DFT results

Calculations on CuInSSe (space group R3m, rhombohedral) (uniaxially strained by +1% along [11-20], zero transverse strain) with DFT (PBE) yield a mean distance to the nearest neighbour of 2.452 Å, a shortest distance from Se to its first shell of neighbours of 2.666 Å and a longest distance from Se to its first shell of neighbours of 2.677 Å.

Calculations on Ge2Bi2Te5 (space group Cm, monoclinic) (uniaxially strained by +2.25% along [100], zero transverse strain) with r2SCAN meta-GGA yield a mean distance to the nearest neighbour of 2.852 Å, a shortest distance from Bi to its first shell of neighbours of 2.930 Å and a longest distance from Bi to its first shell of neighbours of 3.506 Å.

Calculations on LaSn2NbO6 (space group P4/mmm, tetragonal) (in the unit cell of LaPb2NbO6) with r2SCAN meta-GGA yield a mean distance to the nearest neighbour of 2.246 Å and a mean distance from the Sn site to its 12 nearest neighbours of 3.070 Å.

With DFT (PBE), we obtain for CdHgSe2 (space group R3m) (on the lattice of CdHgS2) a mean distance to the nearest neighbour of 2.575 Å and a mean distance from the Se site to its 4 nearest neighbours of 2.580 Å.

Calculations on BaMgSeTe (space group R3m, rhombohedral) (in the unit cell of BaMgSTe) with DFT (PBE) yield a mean distance to the nearest neighbour of 2.989 Å and a mean distance from the Se site to its 6 nearest neighbours of 3.050 Å.

Calculations on ordered Ta0.5Nb0.5As0.5P0.5 (space group Imm2, orthorhombic) ((100) biaxial strain, ε_∥ = -2.4%, ε_⊥ = 0) with DFT (PBEsol) yield a mean distance to the nearest neighbour of 2.502 Å, a shortest distance from Nb to its first shell of neighbours of 2.478 Å and a longest distance from Nb to its first shell of neighbours of 2.545 Å.

Calculations on ordered GaAs0.2Sb0.8 (space group I-4m2, tetragonal) ((110) biaxial strain, ε_∥ = +2%, ε_⊥ = 0) with DFT (PBE) yield a mean distance to the nearest neighbour of 2.677 Å, a shortest distance from Ga to its first shell of neighbours of 2.599 Å and a longest distance from Ga to its first shell of neighbours of 2.712 Å.

With DFT (PBEsol), we obtain for ZrWC2 (space group P-6m2, hexagonal) ((0001) biaxial strain, ε_∥ = +2%, ε_⊥ = 0) a mean distance to the nearest neighbour of 2.257 Å, a shortest distance from Zr to its first shell of neighbours of 2.389 Å and a longest distance from Zr to its first shell of neighbours of 2.389 Å.

With DFT (PBE), we obtain for Ni2MnGe (space group Fm-3m, cubic) (in the unit cell of Ni2MnSn) a mean distance to the nearest neighbour of 2.623 Å and a mean distance from the Ge site to its 8 nearest neighbours of 2.623 Å.

Calculations on a sheet of TaWTe4 (+1.5% biaxial strain in its plane) with DFT (PBE) yield a mean distance to the nearest neighbour of 2.765 Å, a height between the outermost atoms of 3.749 Å, a shortest distance from Ta to its first shell of neighbours of 2.798 Å and a longest distance from Ta to its first shell of neighbours of 2.839 Å.

With DFT (PBE), we obtain for Hf2NbTiO8 (space group P-4m2, tetragonal) (in the unit cell of Hf2GeTiO8) a mean distance to the nearest neighbour of 1.991 Å and a mean distance from the Nb site to its 4 nearest neighbours of 1.976 Å.

With DFT (PBE), we obtain for an atomically thin sheet of MoTe2 (molybdenum ditelluride) a mean distance to the nearest neighbour of 2.735 Å, a height between the outermost atoms of 3.619 Å, a lattice constant a of 3.553 Å and a mean distance from the Mo site to its 6 nearest neighbours of 2.735 Å.

With DFT (PBEsol), we obtain for an atomically thin sheet of CdO (cadmium oxide) a mean distance to the nearest neighbour of 2.255 Å, a height between the outermost atoms of 2.436 Å, a lattice constant a of 3.189 Å and a mean distance from the Cd site to its 3 nearest neighbours of 2.255 Å.

With PBE+D3(BJ), we obtain for ordered In0.75Ga0.25Se0.75S0.25 (space group P3m1, trigonal) ((0001) biaxial strain, ε_∥ = -4.5%, ε_⊥ = 0) a mean distance to the nearest neighbour of 2.538 Å, a shortest distance from Ga to its first shell of neighbours of 2.470 Å and a longest distance from Ga to its first shell of neighbours of 2.591 Å.

Calculations on Nb5MoN6 (space group P-6m2, hexagonal) ((0001) biaxial strain, ε_∥ = -3%, ε_⊥ = 0) with DFT-LDA yield a mean distance to the nearest neighbour of 2.128 Å, a shortest distance from N to its first shell of neighbours of 2.104 Å and a longest distance from N to its first shell of neighbours of 2.156 Å.

With DFT (PBEsol), we obtain for Si9C (space group Imm2, orthorhombic) ([001]–[010] shear strain: +2.25%) a mean distance to the nearest neighbour of 2.173 Å, a shortest distance from C to its first shell of neighbours of 1.911 Å and a longest distance from C to its first shell of neighbours of 2.083 Å.

Calculations on an atomically thin sheet of ordered WS1.5Se0.5 (+1.5% in-plane biaxial strain) with DFT (PBEsol) yield a mean distance to the nearest neighbour of 2.427 Å, a height between the outermost atoms of 3.256 Å, a shortest distance from W to its first shell of neighbours of 2.401 Å and a longest distance from W to its first shell of neighbours of 2.533 Å.

With DFT (PBEsol), we obtain for CsTlNb2O7 (space group P4/mmm, tetragonal) (in the unit cell of CsBiNb2O7) a mean distance to the nearest neighbour of 2.106 Å and a mean distance from the Tl site to its 12 nearest neighbours of 2.717 Å.

Calculations on ordered In0.2Ga0.8As0.2Sb0.8 (space group R3m, rhombohedral) ((11-20) biaxial strain, ε_∥ = +1%, ε_⊥ = 0) with DFT (PBE) yield a mean distance to the nearest neighbour of 2.671 Å, a shortest distance from Ga to its first shell of neighbours of 2.516 Å and a longest distance from Ga to its first shell of neighbours of 2.717 Å.

With DFT (PBEsol), we obtain for TiMoPt3Co3 (space group P-4m2, tetragonal) (in the unit cell of TiMoRu3Co3) a mean distance to the nearest neighbour of 2.562 Å and a mean distance from the Pt site to its 12 nearest neighbours of 2.611 Å.

With DFT (PBE), we obtain for KCO2 (space group Pbam, orthorhombic) ([010]–[001] shear strain: +3%) a mean distance to the nearest neighbour of 1.657 Å, a shortest distance from O to its first shell of neighbours of 1.264 Å and a longest distance from O to its first shell of neighbours of 1.269 Å.

Calculations on an atomically thin sheet of MoS2 (molybdenum disulfide) (-1% in-plane biaxial strain) with DFT (PBEsol) yield a mean distance to the nearest neighbour of 2.392 Å, a height between the outermost atoms of 3.467 Å, a shortest distance from S to its first shell of neighbours of 2.367 Å and a longest distance from S to its first shell of neighbours of 2.477 Å.

Calculations on WTe2 (space group Pmn21) (+1.5% shear strain between [010] and [100]) with PBE+D3(BJ) yield a mean distance to the nearest neighbour of 2.743 Å, a shortest distance from Te to its first shell of neighbours of 2.711 Å and a longest distance from Te to its first shell of neighbours of 2.818 Å.

Calculations on W3Re (space group P2/m, monoclinic) ((001) biaxial strain, ε_∥ = +2%, ε_⊥ = 0) with DFT (PBEsol) yield a mean distance to the nearest neighbour of 2.713 Å, a shortest distance from W to its first shell of neighbours of 2.708 Å and a longest distance from W to its first shell of neighbours of 2.774 Å.

Calculations on an atomically thin sheet of ordered Sb2S0.5Se1.5Te with DFT (PBE) yield a mean distance to the nearest neighbour of 2.872 Å, a height between the outermost atoms of 7.090 Å, a lattice constant a of 4.124 Å, a lattice constant b of 7.144 Å and a mean distance from the Sb site to its 6 nearest neighbours of 2.940 Å.

With DFT (PBE), we obtain for a sheet of Ga2SeS (+4% biaxial strain in its plane) a mean distance to the nearest neighbour of 2.471 Å, a height between the outermost atoms of 4.612 Å, a shortest distance from Se to its first shell of neighbours of 2.518 Å and a longest distance from Se to its first shell of neighbours of 2.518 Å.

With DFT-LDA, we obtain for In2AlAs2Sb (space group Imm2) (+2% uniaxial strain along [001], other dimensions held) a mean distance to the nearest neighbour of 2.597 Å, a shortest distance from As to its first shell of neighbours of 2.516 Å and a longest distance from As to its first shell of neighbours of 2.645 Å.

With DFT (PBE), we obtain for BaTiO3 (barium titanate) (space group Amm2, orthorhombic) ((001) biaxial strain, ε_∥ = +1%, ε_⊥ = 0) a mean distance to the nearest neighbour of 2.070 Å, a shortest distance from O to its first shell of neighbours of 1.845 Å and a longest distance from O to its first shell of neighbours of 2.026 Å.

Calculations on Al3GaO6 (space group Cm) (+4.5% biaxial strain in the (010) plane, other dimensions held) with DFT (PBE) yield a mean distance to the nearest neighbour of 1.851 Å, a shortest distance from O to its first shell of neighbours of 1.787 Å and a longest distance from O to its first shell of neighbours of 2.149 Å.

Calculations on BaGdSi4 (space group Immm, orthorhombic) ((010) biaxial strain, ε_∥ = +2%, ε_⊥ = 0) with DFT (PBEsol) yield a mean distance to the nearest neighbour of 2.674 Å, a shortest distance from Gd to its first shell of neighbours of 3.160 Å and a longest distance from Gd to its first shell of neighbours of 3.160 Å.

With r2SCAN meta-GGA, we obtain for RuNiGeSi (space group Pmn21, orthorhombic) (uniaxially strained by -3% along [100], zero transverse strain) a mean distance to the nearest neighbour of 2.348 Å, a shortest distance from Ge to its first shell of neighbours of 2.379 Å and a longest distance from Ge to its first shell of neighbours of 2.677 Å.

Calculations on ordered W0.75Mo0.25S0.5Se1.5 (space group P3m1, trigonal) (uniaxially strained by +2.4% along [11-20], zero transverse strain) with PBE+D3(BJ) yield a mean distance to the nearest neighbour of 2.489 Å, a shortest distance from Mo to its first shell of neighbours of 2.517 Å and a longest distance from Mo to its first shell of neighbours of 2.533 Å.